Computed values

Q: What does r²SCAN give for Ga$_{6}$Al$_{2}$P$_{2}$SiSb$_{5}$ (Amm2) (two solute atoms far from each other)?
A: The shortest distance between the two Si atoms is 7.260 Å.